First-principles data

PET-OMat-S (machine-learned potential) gives Pt5NiAu4 [P4/mmm] (remark: without LO-TO splitting) a highest zone-center phonon frequency of 232 cm-1. GLLB-SC predicts that BaSr3Zr4O12 [P-42m] (remark: doubtful) has a hole mass (harmonic mean over directions) of 3.713 m_e. r2SCAN meta-GGA gives Ti5Se4 [I4/m] a volume of 18.2 Å³/atom. r2SCAN meta-GGA predicts that NpNi2Ge2 [I4/mmm] has a net magnetic moment of 0.00 μB/atom. DFT (PBEsol) predicts that Ni4Sn3In [Cm] has a volume of 16.8 Å³/atom. SevenNet-0 (machine-learned potential) predicts that Pt12Ni2Ru [I4/m] has a volume of 15.0 Å³/atom. DFT (PBEsol) predicts that Mn2RuSn [F-43m] (AFM ↑↑↓↓) has a mean distance to the nearest neighbour of 2.670 Å. DFT (PBEsol) gives Tl3WO3F3 [R3] (remark: doubtful) a hole mass (harmonic mean over directions) of 3.345 m_e.